First-principles data

At the r²SCAN level, the vacancy–silicon complex (v_Hf–Si_Hf) in m-hafnium(IV) oxide (charge -4, C1 symmetry, atom: the defect's Si, with 4 O and 1 Hf as neighbours) shows a highest local vibrational mode (LVM) frequency with only this atom allowed to move of 779 cm-1, a single-atom vibrational frequency along the axis of intermediate stiffness with all other atoms frozen of 667 cm-1 and a lowest vibrational wavenumber from the single-atom partial Hessian (all other atoms frozen) of 505 cm-1.

According to r²SCAN, C on Si's site in 3C-SiC [F-43m] (3C polytype, charge 0, Td symmetry, atom: the defect's C, with 4 C as neighbours) has a highest local vibrational mode (LVM) frequency with only this atom allowed to move of 690 cm-1, a single-atom vibrational frequency along the axis of intermediate stiffness with all other atoms frozen of 688 cm-1 and a lowest vibrational wavenumber from the single-atom partial Hessian (all other atoms frozen) of 684 cm-1.

At the r²SCAN level, the nitrogen–carbon complex (N_i–C_i) in diamond cubic elemental silicon (charge 0, Cs symmetry, atom: the defect's C, with 3 Si as neighbours) shows a highest local vibrational mode (LVM) frequency with only this atom allowed to move of 1008 cm-1, a single-atom vibrational frequency along the axis of intermediate stiffness with all other atoms frozen of 637 cm-1 and a lowest vibrational wavenumber from the single-atom partial Hessian (all other atoms frozen) of 316 cm-1.

According to r²SCAN, the hydrogen–carbon complex (H_i–C_Si) in α-quartz silicon(IV) oxide (charge -1, C1 symmetry, atom: the defect's C, with 1 H and 3 O as neighbours) has a highest local vibrational mode (LVM) frequency with only this atom allowed to move of 1244 cm-1, a single-atom vibrational frequency along the axis of intermediate stiffness with all other atoms frozen of 909 cm-1 and a lowest vibrational wavenumber from the single-atom partial Hessian (all other atoms frozen) of 872 cm-1.